Calculated properties

r2SCAN+rVV10 run on Ca2LaCuSe4 (space group Cmcm) finished: Pugh's ductility index (B/G) = 1.88, vl = 4.54 km s⁻¹, speed of sound (transverse waves) = 2.53 km s⁻¹, average speed of sound = 2.82 km s⁻¹, Debye temperature (ΘD) = 289 K, minimum phonon thermal conductivity = 0.63 W m⁻¹ K⁻¹
HSE06 run on BaTeF6 (space group Fdd2) finished: computed lowest direct bandgap = 7.15 eV, computed Eg (with SOC) = 6.91 eV, computed direct band gap with SOC = 6.91 eV
r2SCAN + SOC run on CdS (cadmium sulphide) (space group R3m, #160) finished: VB spin splitting = 0.00 meV, conduction band spin-splitting energy = 0.00 meV
r²SCAN run on SnCuTi₂ (space group P4/mmm, #123) finished: number of electrons in occupied 3d states per Ti atom = 3.0, mean energy of the filled titanium 3d states measured from the Fermi level = -1.85 eV, number of electrons in occupied 3d states per Cu atom = 9.7, mean energy of the filled copper 3d states measured from the Fermi level = -3.31 eV, number of electrons in occupied 5s states per Sn atom = 1.4, mean energy of the filled tin 5s states measured from the Fermi level = -8.44 eV
r2SCAN+rVV10 run on C₁₄H₁₀CdN₆Zn (space group Cccm, #66) finished: electron effective mass mn* (density of states) = 5.8 m_e, effective density of states at the conduction band edge at 300 K = 3.5e+20 per cm³, energy separation between the two lowest conduction bands = 0.00 eV, mh = 5.8 m_e, density of states effective mass of holes = 3.7 m_e, effective density of states at the valence band edge at 300 K = 1.8e+20 per cm³
r²SCAN run on ScZn3 (space group Cmcm) finished: Re(ε) at 633 nm = -9.6, imaginary part of the dielectric function at 633 nm = 17
r²SCAN run on NiCo₃B₄ (space group Pm, #6) finished: 11 component of the elastic stiffness tensor in Voigt notation = 558 GPa, 12 component of the elastic stiffness tensor in Voigt notation = 213 GPa, 13 component of the elastic stiffness tensor in Voigt notation = 227 GPa, 22 component of the elastic stiffness tensor in Voigt notation = 490 GPa, 23 component of the elastic stiffness tensor in Voigt notation = 240 GPa, 33 component of the elastic stiffness tensor in Voigt notation = 421 GPa
r²SCAN run on ordered In₀.₅Ga₀.₅S (space group I4/mcm, #140) finished: plasma frequency = 0.72 eV, root-mean-square Fermi velocity = 4.03 ×10⁵ m/s, product of resistivity and mean free path = 470 ×10⁻¹⁶ Ω m², lowest Drude plasma frequency = 0.50 eV, ωp,max = 1.03 eV, product of resistivity and electron mean free path along the most favourable axis = 317 ×10⁻¹⁶ Ω m²
r²SCAN run on Hf4Bi2SbAs (space group P-3m1) finished: number of electrons in occupied 5d states per Hf atom = 3.1, mean energy of the filled hafnium 5d states measured from the Fermi level = -2.81 eV, number of electrons in occupied 6s states per Bi atom = 1.6, mean energy of the filled bismuth 6s states measured from the Fermi level = -11.58 eV, number of electrons in occupied 6p states per Bi atom = 3.6, mean energy of the filled bismuth 6p states measured from the Fermi level = -3.20 eV
r²SCAN run on Zr₅Ge₂Si₂ (space group Cmce, #64) finished: absorption cross section per particle volume (C_abs/V) for a small sphere immersed in water, 400 to 700 nm = 14 μm²/μm³, absorption cross section per particle volume (C_abs/V) for a small sphere immersed in water, 700 to 1350 nm = 5.7 μm²/μm³
r2SCAN+rVV10 run on CrZnCs₂S₄ (space group Fddd, #70) finished: cell volume per atom = 29.4 A^3/atom
r2SCAN+U+rVV10 shifted to the HSE06 gap run on BaSr2MnCl8 (space group P2/m) finished: n(589 nm) at 19° from c = 1.69, index of refraction at 589 nm along a principal axis tilted 19° from a = 1.70, refractive index along the b axis at 589 nm = 1.72